Computed values

Within GLLB-SC, RuPSe in P2_1/c, monoclinic (under biaxial strain of +2.25% in the (001) plane, other dimensions fixed) is found to have a calculated smallest direct gap of 0.994 eV. WCu2Ni in I4/mmm, tetragonal was studied in HISS, where its D(E) averaged from about 0.2 eV below to about 0.2 eV above E_F equals 0.414 states/eV per atom and its ⟨v_F⟩ equals 3.877 10⁵ m/s. SiWO5 in C2/c, monoclinic was studied in r²SCAN+D3(BJ), where its orientationally averaged effective hole mass (harmonic average) equals 3.615 m0. Nb3SeS8 in C2/m was studied in r²SCAN+D3(BJ), where its lattice parameter along the a axis equals 11.48 Å, its lattice parameter b equals 7.016 Å, its unit-cell parameter c equals 5.940 Å, its ρ_calc equals 4.265 g/cm³, its average nearest-neighbour interatomic distance equals 2.441 Å and its β angle of the conventional unit cell equals 90.17 degrees.